Crystal & Space group & Functional & net magnetization [Bohr magnetons per atom] \\
\hline
monoclinic Ca4Ni3O10 (calcium nickel oxide) & P21/c & r²SCAN & 0.00 \\
monoclinic LiYC3Te2 & P21/m & r²SCAN & 0.00 \\
monoclinic CaYMgTaO6 & Pc & r²SCAN & 0.00 \\
tetragonal CdZnS2 (cadmium zinc sulfide) & P-4m2 & HSE06 & 0.00 \\
monoclinic CrCoB8 (chromium cobalt boride) & P2/m & r²SCAN & 0.00 \\
tetragonal Na3Al14Ge2 (sodium aluminum germanide) & I4/mmm & r²SCAN+rVV10 & 0.00 \\
trigonal Nb7Tl2C6 (niobium thallium carbide) & P-3m1 & r²SCAN & 0.00 \\
monoclinic AgPS3 & C2/m & r²SCAN+rVV10 & 0.00 \\
monoclinic Be2AlSbTe2 & Cc & r²SCAN+rVV10 & 0.00 \\
monoclinic Mg25Al2O28 (magnesium aluminum oxide) & C2/m & r²SCAN & 0.00 \\
tetragonal Mg2HfSe4 (magnesium hafnium selenide) & P4122 & r²SCAN+rVV10 & 0.00 \\
A15 Ta3Sn & - & PBEsol & 0.00 \\
monoclinic GaAl3O6 (gallium aluminum oxide) & Pc & r²SCAN & 0.00 \\
cubic perovskite AgMgF3 & Pm-3m & r²SCAN+rVV10 & 0.00 \\
tetragonal NbMoSi4 (niobium molybdenum silicide) & P4/mmm & r²SCAN+rVV10 & 0.00 \\
hexagonal KScMo12S26 (potassium scandium molybdenum sulfide) & P-6 & r²SCAN & 0.00 \\